Relaxed structures from a DFT study of the reaction HCOOH* → CHOH* + O* on Ru(0001) precovered with 4.9 C2H5 per nm²

They can include metastable forms and reference structures, such as a clean host or a free molecule. Learned potentials proposed many of the starting structures, and made any amorphous part.

A slab (C10H25Ru64), relaxed in rev-vdW-DF2 with the first 32 atoms held:
99
Lattice="10.8425 0 0 -5.4212 9.3898 0 0 0 25" pbc="T T F"
Ru 0 1.565 6
Ru 2.711 1.565 6
Ru 5.421 1.565 6
Ru 8.132 1.565 6
Ru -1.355 3.912 6
Ru 1.355 3.912 6
Ru 4.066 3.912 6
Ru 6.777 3.912 6
Ru -2.711 6.26 6
Ru 0 6.26 6
Ru 2.711 6.26 6
Ru 5.421 6.26 6
Ru -4.066 8.607 6
Ru -1.355 8.607 6
Ru 1.355 8.607 6
Ru 4.066 8.607 6
Ru 1.355 0.783 8.138
Ru 4.066 0.783 8.138
Ru 6.777 0.783 8.138
Ru 9.487 0.783 8.138
Ru 0 3.13 8.138
Ru 2.711 3.13 8.138
Ru 5.421 3.13 8.138
Ru 8.132 3.13 8.138
Ru -1.355 5.477 8.138
Ru 1.355 5.477 8.138
Ru 4.066 5.477 8.138
Ru 6.777 5.477 8.138
Ru -2.711 7.825 8.138
Ru 0 7.825 8.138
Ru 2.711 7.825 8.138
Ru 5.421 7.825 8.138
Ru 0.019 1.547 10.248
Ru 1.348 8.598 10.244
Ru 2.715 1.568 10.284
Ru 5.435 1.574 10.27
Ru 8.126 1.552 10.252
Ru -1.351 3.902 10.258
Ru 1.371 3.925 10.277
Ru 4.076 3.911 10.28
Ru 6.782 3.898 10.273
Ru -2.709 6.265 10.265
Ru 0.022 6.263 10.271
Ru 2.703 6.269 10.261
Ru 5.428 6.255 10.264
Ru -4.046 8.607 10.272
Ru -1.34 8.595 10.271
Ru 4.059 8.608 10.272
Ru 6.809 0.813 12.304
Ru 9.488 0.805 12.334
Ru 0.025 3.099 12.308
Ru 2.74 3.143 12.333
Ru 5.418 3.101 12.326
Ru 6.78 5.442 12.335
Ru -1.361 5.479 12.299
Ru 4.05 5.475 12.327
Ru -2.718 7.842 12.321
Ru 5.406 7.827 12.318
Ru 1.319 0.792 12.373
Ru 4.079 0.763 12.355
Ru 8.117 3.201 12.363
Ru 1.344 5.451 12.401
Ru 2.772 7.8 12.372
Ru -0.013 7.895 12.377
C 0.14 1.412 14.092
C 8.06 4.532 14.093
C 3.96 7.247 14.099
H 9.875 1.065 14.207
H 7.175 5.276 14.228
H 5.077 7.585 14.18
H 4.394 0.542 14.255
H 0.027 2.539 14.261
H -1.889 5.223 14.259
H 4.077 6.126 14.283
C -0.589 8.855 14.252
C 1.115 5.115 14.531
H -2.501 7.804 14.623
H 2.384 3.312 14.678
H 0.114 4.69 14.716
H 0.369 9.043 14.772
H 1.086 6.131 14.958
C -1.531 8.027 15.129
C 2.156 4.25 15.237
H 7.065 3.044 15.341
H 3.317 8.926 15.339
C 0.807 0.883 15.378
H 1.852 1.216 15.44
H 8.837 2.97 15.419
C 7.979 3.656 15.358
H 3.12 4.761 15.369
H -1.076 7.061 15.394
C 3.344 7.827 15.385
H -4.614 9.174 15.386
H 2.312 7.479 15.521
H -1.797 8.554 16.065
H 1.811 3.928 16.239
H 0.278 1.237 16.282
H 7.971 4.275 16.274
H 3.922 7.531 16.279
